DFT results

compound  symmetry  method  net magnetization [Bohr magnetons per atom]
Nb₂CSe₂  #164  r²SCAN+rVV10  0.00